Computed values

Task: estimate the DD-PBE0 on HSE06 geometries result for C on N's site next to S on N's site in BN (space group F-43m) (charge +1, spin 1/2, about Cs symmetry, nucleus: B with 3 N at 1.54 to 1.55 Å and 1 C at 1.70 Å, 1.7 Å from the atom with the most spin).
Answer: ¹¹B Fermi contact term A_iso 23.3 MHz, A_dip(¹¹B) (A∥ = A_iso + 2A_dip) 14.3 MHz, C_Q(¹¹B) 0.99 MHz and Voronoi atomic spin population ρ 0.123 electrons